First-principles data

According to r2SCAN meta-GGA, SrSbO3 [C2/m] has a mean electron mass of 0.34 electron masses. According to r2SCAN meta-GGA, NaLiGeTeO6 [No. 146] (+2% biaxial strain in the (0001) plane, other dimensions held) has a mean electron mass of 0.48 electron masses. At the HSE06 hybrid DFT level, LaYO3 [R-3] (+0.75% biaxial strain in the (11-20) plane) shows a mean electron mass of 0.54 electron masses. According to r2SCAN meta-GGA, Li4CuBr5 [R3m] (+1% uniaxial strain along [11-20]) has a mean electron mass of 0.38 electron masses. At the GLLB-SC level, GaAlSe3 [No. 36] (+2% uniaxial strain along [001]) shows a mean electron mass of 0.20 electron masses. At the AM05 level, P3Cl14Br [No. 87] shows a mean electron mass of 0.73 electron masses. At the MGGAC level, Ca4N2HCl [R-3m] shows a mean electron mass of 0.86 electron masses. At the TASK level, Ag2SiSe3 [No. 9] shows a mean electron mass of 0.26 electron masses. At the DFT (PBEsol) level, Be2Zn3Se2Te3 [No. 160] shows a mean electron mass of 0.15 electron masses. According to r2SCAN meta-GGA, In2B3N5 [No. 119] has a mean electron mass of 0.23 electron masses. According to r2SCAN meta-GGA, Ba4Al6O12Te [No. 217] (on the lattice of Sr4Al6O12Te) has a mean electron mass of 0.38 electron masses. According to HSE06+D3, C2H6Se6 [No. 14] (-1% uniaxial strain along [010]) has a mean electron mass of 1.81 electron masses.